DFT results

We ran DD-r2SCAN on Ir at an interstitial site (Ir_i) in m-HfO2 (net spin 1 μB at charge +2 and 0 μB at charge +1) (remark: the host also self-traps holes; such barriers missed their lab check, and real ones can be far lower) and found that its ΔE_b for h⁺ capture (Marcus), initial charge state +1 is 0.89 eV.